DFT results

ordered Nb$_{0.5}$Ta$_{0.5}$Si (#25), Pb-on-Ta substitution (PbTa), site fraction 1/8 | DFT-PBEsol | lattice constant a: 3.198 Å | lattice constant b: 4.027 Å | lattice constant c: 4.944 Å | mean distance from the doped site to its 12 nearest neighbours: 2.927 Å | change in volume per atom: 1.943 %
lanthanum yttrium aluminum oxide (LaYAl$_{2}$O$_{6}$) (#155), neutral Y-on-La antisite (YLa), periodic cell with 40 atoms | DFT-PBE | mean outward shift of the defect site's first shell of neighbours: -0.105 Å | largest shift of a host atom: 0.105 Å
scandium oxide (Sc$_{2}$O$_{3}$) (#167), Pb-on-Sc substitution (PbSc), 3.57% Pb doping | DFT-PBE | net spin moment of the cell: 1 μB | largest spin moment on one atom: 0.141 μB
Sn$_{2}$GeSe$_{6}$ (#12), neutral Se-site vacancy (VSe) (next to 2 Ge and 1 Sn), periodic cell with 27 atoms | PBE+D3(BJ) | mean outward shift of the defect site's first shell of neighbours: 0.270 Å | largest shift of a host atom: 0.294 Å
Nb$_{3}$Ta$_{3}$CP$_{5}$ (#155) | DFT-PBE | energy of formation: -0.43 eV/atom
ordered WGe$_{0.5}$Si$_{1.5}$ (#39), Al-on-Si substitution (AlSi) (next to 5 Si and 5 W), 16.7% Al doping | r²SCAN+rVV10 | density of states within about 0.4 eV of the Fermi level: 0.226 states/eV per atom
C11b WSi$_{2}$(001) surface, 7.8 Å thick | rev-vdW-DF2 | density of states within about 0.2 eV of the Fermi level: 0.617 states/eV per atom
ordered Ga$_{0.75}$Al$_{0.25}$As(010) surface (#8), 5.9 Å thick | DFT (LDA) | calculated smallest direct gap: 0.830 eV; vs observed: Ga0.75Al0.25As (alloy, F-43m): band gap = 1.81 eV (film, 300 K, direct, reflectivity)
intermetallic AuGa, film, in (001) orientation,, around 9 Å in thickness | DFT-r2SCAN | calculated band gap: 0.00 eV
Au3AgIn (P3m1) | DFT-r2SCAN | density of states within about 0.2 eV of the Fermi level: 0.315 states/eV per atom
copper tin oxide (CuSnO$_{2}$) (#99), nanosheet, thickness 1 layer | PBE+D3 (remark: doubtful: the k-mesh, or the interpolation on it, may be too coarse) | work function: 5.15 eV
intermetallic Co$_{3}$Pd (#25) | DFT-r2SCAN | density of states within about 0.4 eV of the Fermi level: 0.719 states/eV per atom | spin polarisation near the Fermi level: -66.30 % | largest spin moment on one atom: 2.006 μB
Pb5S4Te (C2/m), (010) surface, 6.5 Å film | DFT-PBE | mean distance to the nearest neighbour: 2.765 Å | distance between the film's outermost nuclei: 4.898 Å | shortest distance between two atoms: 2.541 Å
ordered RuNiSn$_{0.5}$Ge$_{0.5}$Si (#6) | DFT-r2SCAN (remark: doubtful: the cell and its end members may not have kept one structure) | energy of mixing from RuNiGeSi and RuNiSnSi in the Pm structure: 50.32 meV/atom
GaAlAsSb (Pm), Sn substituting for Al (site 2 of 4), 12.5% Sn | DFT-PBEsol | lattice constant a: 7.267 Å | lattice constant b: 4.224 Å | lattice constant c: 13.89 Å | mean distance from the doped site to its 4 nearest neighbours: 2.751 Å | change in volume per atom: 1.927 %
ordered In$_{0.4}$Ga$_{0.6}$P$_{0.2}$As$_{0.8}$ (#8) | DFT-r2SCAN | calculated widest gap near the Fermi level: 0.388 eV | calculated gap between filled and empty levels: 0.388 eV